First-principles data

formula, space group, functional, remark, density of states within about 0.2 eV of the Fermi level [states/eV per atom], spin polarisation near the Fermi level [%]
cubic BaBiFeO6Sr, F-43m, PBEsol, not the ground state; doubtful, 0.150, -80.43